{"compound": "Ta₃AlC₄", "space_group": "#12", "system": "using the ZrTa₃C₄ cell parameters", "method": "r²SCAN", "mean NN distance [Å]": 2.227, "mean distance between the aluminum site and the 6 closest atoms [Å]": 2.241}
{"compound": "ordered Sc₀.₆In₀.₂Ga₀.₂N", "space_group": "#44", "system": "biaxial ε∥ = -1.5%, (001) plane", "method": "MACE-MPA-0 (machine-learned potential)", "volume [Å^3/atom]": 11.2}